Simulation summary

Calculations on an O atom (bonded to 2 In and 1 Ga; 3.43 Å from the defect) at an O vacancy with one H 4.1 Å away (charge -1; as H on metal; the missing O was bonded to 2 Ga and 1 Zn; the metals nearest to the vacant site are In at 2.0 Å, In at 2.1 Å, In at 2.4 Å, Ga at 2.8 Å and Ga at 3.5 Å) in amorphous InGaZnO<sub>4</sub> with DFT (r2SCAN) (remark: such values missed their lab check; a learned potential made the glass; it may ionize in a larger cell; metals trap two of the electrons, and in HSE06 such forms are almost never as stable as charge +1) yield a ¹⁷O quadrupolar coupling constant C_Q of 5.44 MHz and an EFG tensor asymmetry of 0.43. With r2SCAN ΔSCF on r2SCAN+rVV10 geometries, we obtain for a Br atom (bonded to In; accepting an H bond from O; one of 3 alike) of intact adsorbed InBr3 on SiO<sub>2</sub>(101) (α-cristobalite, single SiOH: 4.9 nm⁻²) (coverage 0.61 per nm²) (remark: its lab check passed, but had no case like this) a Br 3d5/2 core ionization energy (relative to the vacuum level of the surface with no adsorbate, calibrated using one experimental peak) of 75.13 eV. With DFT (r2SCAN), we obtain for the antipolar Pbca phase of Hf<sub>0.5</sub>Zr<sub>0.5</sub>O<sub>2</sub> with Ga substituted on 12.5% of the cation sites and 3.12% of the O sites vacant for charge compensation (clamped to the polar phase's (001) plane at +2% biaxial strain, in its own lowest orientation, one quasi-random Hf14Zr14Ga4O62 cell) (remark: not checked against measurements) a shortest pseudocubic lattice parameter of 4.920 angstrom, an intermediate edge length of the pseudocubic cell of 5.127 angstrom and a length of the longest pseudocubic cell edge of 5.377 angstrom. Calculations on an O atom (bonded to 4 Zn; to 3 Zn without the defect; 3.62 Å from the defect) at interstitial H (charge -1; as a hydroxyl; nearest metals Zn at 2.4 Å, Zn at 2.6 Å, Zn at 2.7 Å, Zn at 2.7 Å and Zn at 2.7 Å) in gallium zinc oxide (amorphous, 1 Ga per 5 Zn) with LAK on r2SCAN geometries (remark: such values missed their lab check; a learned potential made the glass; metals trap two of the electrons, and in HSE06 such forms are almost never as stable as charge +1; includes a lasting rearrangement of the glass) yield a ¹⁷O quadrupolar coupling constant C_Q of 1.47 MHz. With DFT (PBEsol), we obtain for diffusion of the pair of substitutional Cl and a vacancy on Al sites along the Σ5 (310)[001] symmetric tilt grain boundary in θ-CuAl2 (remark: not checked against measurements) an E<sub>segr</sub> vs the same defect in bulk CuAl<sub>2</sub> (<0 = bound) of -1.49 eV. Calculations on Be on Dy's site in Dy2O3 (Ia-3) (on the 8a site with 6 O neighbours at a mean 2.28 Å) with G₀W₀@r2SCAN + r2SCAN relaxation energies (remark: the host's gap may be too narrow; the carriers probably lie mostly on the host's atoms; not converged with the cell's size; not checked against measurements; 4f levels left out) yield a (3+/2+) charge transition level above the VBM of 1.11 eV. Calculations on the reaction S(g) → S(surface) on S-covered Cu(100) at a coverage of 7.9 S atoms/nm², starting from the clean surface (1.01 nm² cell) with rev-vdW-DF2//r2SCAN+rVV10 (remark: r2SCAN+rVV10 missed its lab check) yield a mean reaction energy between zero coverage and this coverage of -4.45 eV. With DFT (r2SCAN), we obtain for Ar trapped at a vacancy in Ir (Fm-3m) (Ar next to 12 Ir, including the vacancy's formation, Ar taken from Ar gas) (remark: not checked against measurements) a solution energy without ZPE correction of 8.53 eV and a heat of solution with zero-point correction of 8.57 eV. With DD-PBE0 on HSE06 geometries, we obtain for the Sc-Ti pair (Sc<sub>Hf</sub>–Ti<sub>Hf</sub>) in ordered Hf<sub>0.5</sub>Zr<sub>0.5</sub>O<sub>2</sub> (#7) (polar orthorhombic phase, Hf and Zr in alternate (001) planes, charge 0, spin 1/2, about C1 symmetry, nucleus: Zr with 7 O at 2.03 to 2.26 Å, 3.16 Å from the atom with the most spin) (remark: hardly checked against measurements for such a metal; a lower, rearranged state exists; the isotropic part lacks core polarization) a ⁹¹Zr anisotropic hyperfine coupling constant b (A∥ = a + 2b) of -0.26 MHz. Calculations on Ge silicate Ge-O scission by H<sub>2</sub>O<sub>2</sub>(aq) (cluster model GeF<sub>3</sub>-OSi(OH)<sub>3</sub>, no O-O scission) (3 further explicit waters, etchant at 1 mol/L, associative path) with r2SCAN-D4/SMD//B3LYP-D4 (remark: this method missed its lab check; no saddle was found, so a constrained structure stands in for it) yield a G<sub>rel</sub> of the 1st TS (forming Ge–O bond, 25 °C, zero at separated reactants) of 11.4 kJ/mol. With rev-vdW-DF2//r2SCAN+rVV10, we obtain for the etch step *NH + HI(g) → I (on 1 Ga) + *NH-H (HI splitting its H-I bond) on (10-10) face of GaN with one F adsorbed on each topmost Ga site and one H on each topmost N site (0.99 nm² cell) (remark: not checked against measurements) an activation barrier relative to the adsorbed reactants of 1.96 eV, a transition-state energy relative to the separated reactants of 1.54 eV, an E<sub>a</sub>,rev of 0.59 eV and an overall E<sub>a</sub> (max. rise from any state to a later state) of 1.96 eV. With DFT (r2SCAN), we obtain for a Ga atom (bonded to 4 O at 1.84 to 1.92 Å) in gallium zinc oxide (amorphous, 1 Ga per 2 Zn) (defect-free, quenched sample 7) (remark: such values missed their lab check; a learned potential made the glass) a ⁷¹Ga quadrupolar coupling constant C_Q of 14.4 MHz and an EFG tensor asymmetry of 0.60. With r2SCAN+rVV10, we obtain for Sn-doped monoclinic Hf<sub>0.5</sub>Zr<sub>0.5</sub>O<sub>2</sub> (P21/c) with 6.25% of cation sites substituted (clamped to the polar phase's (111) plane at +2% biaxial strain, in its own lowest orientation, one quasi-random Hf15Zr15Sn2O64 cell) an effective coordination number of O of 3.4 and a mean bond length at O sites of 2.129 angstrom. With rev-vdW-DF2, we obtain for an ordered monolayer of the carboxylic acid C9H18O2 (R-COOH → RCOO* + ½ H2, R = octyl) on bare TiC(100) (3.57 molecules per nm², 1 per cell) (remark: this kind of calculation missed its lab check; such changes were mostly too negative) a work function change upon coating of -0.40 eV. Calculations on the ligand transfer O* + SiF4 → O-SiF3* + F*, which hands F to a top In atom (originally bonded to 5 O) on clean (111) surface of bixbyite In<sub>2</sub>O<sub>3</sub> (1.78 nm² cell) with rev-vdW-DF2//r2SCAN+rVV10 (remark: not checked against measurements; a higher saddle may lie on the way; the ligand ends on another atom; the saddle covers only a later part of the step) yield an activation barrier relative to the adsorbed state of 0.41 eV and a transition-state energy relative to the separated reactants of -0.46 eV. Calculations on the reaction SiH4(g) + H* → SiH3* + H2(g) (exchange with a surface group; the molecule's Si atom gives one of its own H atoms to the leaving group, and takes the surface's) at a surface Si atom on H-covered 4H-SiC(0001) (0.98 nm² cell) with rev-vdW-DF2//r2SCAN+rVV10 (remark: not checked against measurements; the path's product lies well above the lowest) yield an E<sub>rxn</sub> (separated products vs. separated reactants) of 1.69 eV, an energy of the adsorbed products relative to the separated reactants, before desorption of 1.64 eV and a desorption energy of the gaseous product of 0.04 eV.